Calculated properties

a Si vacancy with added 2 H near the interface of nitrided SiO2 on 4H-SiC(11-20) (2.2 Å into the 4H-SiC from interface 1) was studied in TASK (remark: one site in one model; a metastable level in HSE06; the defect moves or rebonds away from this site; includes a wider rearrangement of the stack; the same calculation in HSE06 missed its lab check), where its trap energy E$_T$ − E$_V$ for the +2/+1 transition, with E$_V$ of 4H-SiC equals 0.22 eV.